First-principles data

With r2SCAN, we obtain for Au substituting for Ni in CaNi2Cu4 (space group I4/mmm) (1 in 8) an electronic density of states near the Fermi level (within about 0.4 eV) of 0.561 states/eV per atom. Calculations on neutral platinum on the magnesium site in MgPt5Sn (space group P4/mmm) (supercell of 28 atoms) with TM yield an electronic density of states near the Fermi level (within about 0.4 eV) of 0.704 states/eV per atom.